{"formula": "Cu1 O8 S2 Zn1", "sg": "P21/c, No. 14", "xc": "r²SCAN shifted to the HSE06 gap", "refractive index along a* (λ = 589 nm)": 1.68, "b-axis refractive index at 589 nm": 1.74, "refractive index n in the crystallographic c direction at λ = 589 nm": 1.78}